With SevenNet-0 (machine-learned potential), we obtain for Cd2AlGaAs2S2 (Pm) a mixing enthalpy with respect to R3m CdGaAsS and R3m CdAlAsS of -2.594 meV atom⁻¹.